{"formula": "Al5 As2 P3", "sg": "No. 119", "xc": "PBEsol+D3(BJ)", "remark": "without LO-TO splitting", "top zone-centre optical mode [cm^-1]": 466}